Compound  Functional  Remark  Hole Schottky barrier [eV]
Ni₂Si(001)/rhombohedral GeTe(112̄0) contact  r2SCAN+rVV10 with HSE06 band edges  this method failed a lab check: a barrier's change between two metals on one substrate  -0.12